## 9M-barium iridate, Pb dopant on an Ir site (Pb_Ir) (site 4 of 4), substituted fraction x = 1/6
r2SCAN results
electronic density of states near the Fermi level (within about 0.4 eV): 0.358 states/eV per atom
near-EF spin polarization: -27.23 %
total magnetic moment per cell: 2.922 μB
largest on-site spin moment: 0.704 μB

## orthorhombic Sr₂Rh₄InAs₃ in C222
r2SCAN results
unit cell dimension a: 6.035 Å
cell length b: 6.043 Å
length of lattice vector c: 10.58 Å

## tetragonal Y₅AgCu₂ in I4/mcm, neutral interstitial C (Cᵢ), 32-atom supercell
r2SCAN results
electronic density of states near the Fermi level (within about 0.4 eV): 1.019 states/eV per atom

## monoclinic Pt₄Pd₃Al in C2/m, Zn dopant on an Al site (Zn_Al), substituted fraction x = 1/4
HSE06 results
electronic density of states near the Fermi level (within about 0.4 eV): 0.728 states/eV per atom

## triclinic Hf₇ZrN₈ in P-1, S dopant on a N site (S_N) (site 3 of 4), substituted fraction x = 1/16
MACE-MPA-0 (machine-learned potential) results
substitution energy: 2.36 eV

## BaY2Ag3 in P4/mmm, (110) surface, 7.9 Å film
EV93 results
electronic density of states near the Fermi level (within about 0.2 eV): 1.131 states/eV per atom

## WTe2, S substituting for Te in a sheet, 1 in 24
r2SCAN results
remark: doubtful
CBM depth below vacuum: 3.77 eV

## famatinite-type InGa₃N₄, neutral vacancy on the N sublattice (V_N), 32-atom supercell, referenced to the pure elements
HSE06 results
remark: doubtful: it includes the strain energy of another functional's geometry
formation enthalpy: 3.17 eV

## CuAl4 in R-3m, (10-11) surface, 12.1 Å film
r2SCAN results
electronic density of states near the Fermi level (within about 0.2 eV): 0.323 states/eV per atom

## orthorhombic Cr₂CuC in Pmmn
HSE06 results
remark: doubtful: the average over energy may be far from the value at the Fermi level itself, and can even change the other way
electronic density of states near the Fermi level (within about 0.4 eV): 0.456 states/eV per atom

## tetragonal Hf₃ZrPd₂ in P4mm, neutral Zr on the Hf site (Zr_Hf) (next to 5 Hf, 4 Pd and 4 Zr), 24-atom supercell
vdW-DF3-opt2 results
electronic density of states near the Fermi level (within about 0.4 eV): 0.671 states/eV per atom

## hexagonal V₄AuAsN₂ in P-6m2, (11-20) slab, 4.5 Å thick layer
HSE06 results
remark: doubtful: it includes the strain energy of another functional's geometry
γ_surf: 1.68 J/m2

## cubic TaRuNi₄ in F-43m, Rh dopant on a Ru site (Rh_Ru), substituted fraction x = 1/4
OFR2 results
remark: doubtful: it includes the strain energy of another functional's geometry
substitution energy: -0.56 eV

## rhombohedral Ti₇Ni₆ in R-3m, (10-11) slab, 8.2 Å thick layer
r2SCAN results
work function Φ: 3.95 eV

## orthorhombic Sc₆Ir₅Pt in Cmmm, (0 1 0) slab, 13.3 Å thick layer
mBEEF results
remark: doubtful: it includes the strain energy of another functional's geometry
γ_surf: 2.05 J/m2

## triclinic MgGaAlSe₃Te in P1, neutral Ga on the Te site (Ga_Te), 35-atom supercell, referenced to the pure elements
HSE06 results
remark: doubtful: it includes the strain energy of another functional's geometry
formation enthalpy: 2.68 eV

## trigonal Nb₂WAlC₂ in P3m1, Cr dopant on a W site (Cr_W) (3-fold site), substituted fraction x = 1/8
r2SCAN+rVV10 results
remark: doubtful: the cells may differ in a second way, such as a distortion that only some of them made, so their differences needn't come from the stated change
electronic density of states near the Fermi level (within about 0.4 eV): 0.397 states/eV per atom

## α-NaHg, (0 0 1) slab, 5.1 Å thick layer
PET-OMat-S (machine-learned potential) results
γ_surf: 0.24 J/m2

## rhombohedral Rb₂ScInBr₆ in R-3, neutral In self-interstitial (Inᵢ), 30-atom supercell
r2SCAN results
total magnetic moment per cell: 1 μB
largest on-site spin moment: 0.188 μB

## tetragonal La₂Pt₂Pd₄B in I4/mmm
rev-vdW-DF2 results
electronic density of states near the Fermi level (within about 0.4 eV): 0.349 states/eV per atom

## monoclinic K₂H₂VOF₅ in C2/c
PBEsol+U results
largest on-site spin moment: 1.897 μB

## hexagonal Co₄PdNi in P-6m2, (11-20) slab, 5.1 Å thick layer
BEEF-vdW results
net spin moment: 1.35 Bohr magnetons per atom

## monoclinic Mg₂CdZnO₄ in Cm
MACE-MPA-0 (machine-learned potential) results
remark: without LO-TO splitting
ω_max(Γ): 516 1/cm

## cubic MgFeRhPt in F-43m, neutral Mg on the Fe site (Mg_Fe), 32-atom supercell
PBEsol results
electronic density of states near the Fermi level (within about 0.4 eV): 0.745 states/eV per atom
near-EF spin polarization: -69.96 %
total magnetic moment per cell: 28.93 μB
largest on-site spin moment: 3.244 μB